Calculated properties

When an O atom (neighbours Ga at 1.87 Å (which has 4 O), Ga at 1.91 Å (3 O), In at 2.20 Å (6 O); 1.95 Å from the defect) at an O vacancy holding one H (charge -1; as H on metal; the missing O was bonded to 3 Ga; nearest metals Ga at 1.6 Å, Ga at 1.8 Å, Ga at 2.5 Å, Ga at 3.4 Å and Ga at 3.6 Å) in amorphous indium-gallium oxide (1:5 In:Ga) is calculated with r²SCAN (remark: such values missed their lab check; a learned potential made the glass; metals trap two of the electrons, and in HSE06 such forms are almost never as stable as charge +1), the C_Q (e²qQ/h) of ¹⁷O is 4.97 MHz and the ηQ is 0.31.